## Ac4Ir2Cl (actinium iridium chloride) (R-3m)
r2SCAN+D4 results
volume: 34.0 A^3/atom

## Th4AlGe (thorium aluminum germanide) (I422), (310) slab
r2SCAN+rVV10 results
workfunction: 3.40 eV

## Ba3Hf2O7 (barium hafnium oxide) (I4/mmm)
DFT-r2SCAN results
lattice thermal conductivity along the most conductive direction at 300 K (BTE, r2SCAN): 5.12 W/mK
r2SCAN gain in phonon thermal conductivity at 300 K with all elements monoisotopic: 0.21 %

## Co4NiCd5 intermetallic (P4/mmm)
DFT-r2SCAN results
remark: the magnetic order is undecided
total magnetic moment per atom: 0.00 μB per atom

## C4 O3 Zr8 (C2/m)
DFT-r2SCAN results
bulk resistivity at room temperature: 48.0 μΩ·cm

## CaPd4Ge2 (calcium palladium germanide) (P42/mnm), element: Pd
r2SCAN, harmonic results
frequency of the lowest-lying optic mode at the Brillouin-zone centre (r²SCAN, imaginary taken as negative): 75 1/cm
ω_max(Γ) (r2SCAN, no LO-TO splitting): 226 1/cm
lowest r2SCAN vibrational frequency among modes that double the unit cell (negative for an imaginary mode): 44 1/cm
r2SCAN imaginary soft-mode frequency (most negative value, 0 if none): 0 1/cm
highest lattice vibrational frequency from the r2SCAN meta-GGA: 237 1/cm
r²SCAN mean phonon frequency: 145 1/cm

## Ba4Au3Ga intermetallic (Pmm2)
Eliashberg theory (on r2SCAN's linear response, with PBEsol's spin-orbit correction) results
product λ⟨ω²⟩ of EPC constant and mean square phonon frequency in r2SCAN, with any SOC correction: 27 meV²
ω_log: 6.5 meV

## MnPt12Sn3 intermetallic (P4/mmm)
DFT-r2SCAN results
shear modulus: 71 GPa
elastic modulus: 193 GPa

## Ca2 N8 Si5 (Cc)
r2SCAN+rVV10 results
total magnetic moment per atom: 0.00 μB per atom

## La2Ni4ZnSi3 (lanthanum nickel zinc silicide) (P4mm)
DFT-r2SCAN results
shear modulus: 46 GPa
elastic modulus: 120 GPa

## defect chalcopyrite HgIn2Te4
strained cells' stresses (r2SCAN+rVV10) results
P-wave modulus M as provided to AMSET: 49 GPa

## hexagonal close-packed Os, gap: HSE06
Meep, on r2SCAN results
mask's best-focus shift between two pitches: 12.2 nm
photomask dense-line image contrast: 91.0 %

## Gd2ZrO5 (C2/c), (11-2) surface
DFT-r2SCAN results
γ_surf: 0.88 J/m2

## C1 N3 Zr4 (R-3m)
r2SCAN, from the Fermi surface results
average unscreened plasma frequency: 6.79 eV

## AgMg2GaS4 (silver magnesium gallium sulfide) (Pmn21)
DFT-HSE06 results
calculated band gap: 3.43 eV

## LiLu4Ge4 (lithium lutetium germanide) (Pnma), (021) slab
DFT-r2SCAN results
workfunction: 3.59 eV

## HfSnO4 (Cmmm)
DFT-r2SCAN results
remark: without LO-TO splitting
maximum zone-center phonon frequency (no LO-TO splitting): 778 1/cm

## B1 Ga1 Mg1 O4 (Pnma)
DD-r2SCANH with spin-orbit coupling results
excess of the smallest direct bandgap over the fundamental bandgap at the DD-r2SCANH level: 0.01 eV

## Cs2 Ge1 Se3 (C2/m)
a fit to the RPA's screening (on r2SCAN's bands) results
inverse screening radius: 1.14 Å⁻¹

## K2 O7 Si2 Sr2 (P-31m)
DFT-r2SCAN results
total magnetic moment per atom: 0.00 μB per atom

## BaMn4Cl12 (barium manganese chloride) (Im-3)
r2SCAN+DMFT at 600 K with no U on the anions, paramagnetic, from the conductivity under 0.5 eV results
ħω_p (DMFT, σ(ω) integrated from 0 to 0.5 eV): 1.43 eV

## arsenopyrite-type FeSbS
r2SCAN+rVV10 results
bulk modulus: 134 GPa

## V5Cr (Cmmm), (110) surface
r2SCAN+rVV10 results
γ_surf: 3.01 J/m2

## paraelectric SrBi2Ta2O9 (I4/mmm)
DFT-r2SCAN results
mass density: 8.93 g/cm³
energy relative to competing phases: 21 meV per atom
E_coh: 6.00 eV per atom
observed: SrBi2Ta2O9 (orthorhombic layered perovskite, Cmc21): density 8.785 g/cm³ (theoretical density from lattice constants)